| formula | symmetry | case | functional | remark | result |
|---|---|---|---|---|---|
| Sc4Ag4AlIn3 | Imm2, #44 | - | HSE06 | - | heat of formation -0.39 eV/atom |
| Zr3RuCd2 | P4/mmm, #123 | on the lattice of Ti3RuCd2 | r2SCAN | - | density of states within about 0.2 eV of the Fermi energy 0.784 states/eV per atom |
| TaCo3Al2 | P4/mmm, #123 | - | r2SCAN+rVV10 | - | density of states within about 0.4 eV of the Fermi energy 0.494 states/eV per atom |
| Na2PdS2 | Immm, #71 | - | r2SCAN+D3(BJ) | - | heat of formation -1.05 eV/atom |
| W4Si3Ge5 | Imm2, #44 | - | PBEsol | - | density of states within about 0.4 eV of the Fermi energy 0.217 states/eV per atom |
| CuIn4Sb4S | R3m, #160 | on the lattice of CdIn4Sb4S | r2SCAN | - | ⟨d_NN⟩ 2.718 angstrom; average of the 4 shortest interatomic distances from the Cu site 2.654 angstrom |
| MgRuO4 | Pnc2, #30 | -0.8% biaxial strain in the (001) plane | SevenNet-0 (machine-learned potential) | without LO-TO splitting | highest optical phonon frequency at Γ 659 cm-1 |
| Mn5Co | P-62m, #189 | - | PBEsol | - | density of states within about 0.2 eV of the Fermi energy 1.211 states/eV per atom; shear modulus (VRH average) 155.0 GPa; aggregate Young's modulus Y (VRH) 399.0 GPa; c11 511.4 GPa; c12 245.8 GPa; c13 173.3 GPa |
| zirconium diantimonide | P4/nmm, #129 | - | HSE06 | - | theoretical electronic band gap 0.00 eV |
| Ta2HfW3 | Cmmm | - | r2SCAN+D3(BJ)-ATM | - | volume per atom 17.1 Å^3/atom |
| SnSi4Ge2C | Cm, #8 | -3% biaxial strain in the (001) plane | HISS | doubtful | E_strained − E_unstrained 19.19 meV/atom |
| V6Ge2P | P-62m, #189 | - | TPSS | doubtful: it includes the strain energy of another functional's geometry | heat of formation -0.53 eV/atom |
| AgNaCdSiS4 | I-4, #82 | - | PBEsol | - | theoretical direct band gap 1.757 eV |
| NaIn3P2Te2 | P-4m2, #115 | - | PET-OMAD-S (machine-learned potential) | doubtful: the cell is unstable against strain in DFT | c11 67.05 GPa; c12 15.46 GPa; c13 28.46 GPa; c33 55.69 GPa; c44 -7.55 GPa |
| Sr2ZnO2I2 | C2/m, #12 | - | r2SCAN | - | m_h* (harmonic average over directions) 1.092 m_e |
| GaAl3BP5 | R3m, #160 | - | HSE06 | - | heat of formation -0.47 eV/atom |
| BeZn3Te4 | I-42m | -1% biaxial strain in the (001) plane | r2SCAN | - | lattice constant a 5.942 angstrom; c-axis length 12.10 angstrom; mass per unit volume 5.564 g/cm³; ⟨d_NN⟩ 2.526 angstrom; minimum first-shell coordination distance d_min of Te 2.461 angstrom; longest Te bond length in the first coordination shell 2.644 angstrom |
| MgCd2S2Se | I-4m2, #119 | +2.4% biaxial strain in the (001) plane | r2SCAN+rVV10 | - | theoretical direct band gap 1.846 eV |
| PbSi4C | Imm2, #44 | - | r2SCAN | doubtful: the k-mesh, or the interpolation on it, may be too coarse; without LO-TO splitting | highest optical phonon frequency at Γ 622 cm-1 |
| CaIrMnSi2 | I-4m2 | - | vdW-DF-cx | - | net magnetization 0.47 μ_B/atom |
| NbWSSe3 | P3m1 | - | GFN1-xTB (tight binding) | without LO-TO splitting | highest optical phonon frequency at Γ 402 cm-1 |
| K2Mg3GeP4 | C222, #21 | - | PET-MAD-S 1.6 (machine-learned potential) | - | heat of formation -0.65 eV/atom |
| Co3Ga | I4/mmm, #139 | - | PBEsol | - | volume per atom 11.0 Å^3/atom |
| Rb3NbO4 | Imm2, #44 | - | SCAN+rVV10 | - | volume per atom 22.7 Å^3/atom |
| LiSc2TaO6 | P21/c | - | LDA | - | effective mass of electrons 1.57 m_e |
| BaLaPd6Au4 | Immm | - | r2SCAN | - | bulk modulus B 119 GPa |
| RbCd4P2Bi | R-3m, #166 | - | SOGGA | - | density of states within about 0.2 eV of the Fermi energy 0.142 states/eV per atom |
| MgCuF4 | P2_1/c, #14 | - | BEEF-vdW | - | net magnetization 0.17 μ_B/atom |
| Al2AsSb | C222, #21 | - | r2SCAN | - | m_h* (harmonic average over directions) 0.273 m_e |
| TlErTe2 | R-3m, #166 | - | PBEsol | not the ground state | mean Fermi velocity ⟨v_F⟩ 0.630 10⁵ m/s; near-E_F spin polarization -87.63 %; largest single-site spin moment (m_max) 2.615 Bohr magnetons |
| Al2H5F | C2, #5 | - | PBEsol | - | bulk modulus B 33 GPa |
| In3Ga4P4As3 | R3m, #160 | - | B3LYP | - | theoretical electronic band gap 1.15 eV |